Formula & Case & Theory & Ge-Br distance at the transition state (a bond that the reaction forms) [Å] & Ge-H distance at the transition state (a bond that the reaction forms) [Å] & Scissile Br–H bond length in the transition structure [Å] & TS bond distance of the Ge–Ge bond cleaved in the reaction [Å] & Lower bound on the imaginary frequency of the transition state [cm⁻¹] \\
\hline
H-covered Ge(110) with one adatom bound to each topmost Ge & etch step (*Ge)(*GeH)2GeH + HBr(g) → (*GeH)2GeHBr + *GeH (HBr breaking the Ge-Ge back bond), 1.36 nm² supercell & r2SCAN+rVV10 & 3.07 & 1.97 & 1.89 & 3.05 & 732 \\